| compound | functional | remark | density ρ [g/cm³] | E [GPa] | average cation coordination number | average distance between bonded atoms [Å] | ΔE_f [eV atom⁻¹] |
|---|---|---|---|---|---|---|---|
| amorphous Si52Ca29P19 oxide | r2SCAN+rVV10 | a learned potential made the glass | 2.636 | 62.8 | 4.70 | 1.917 | -2.99 |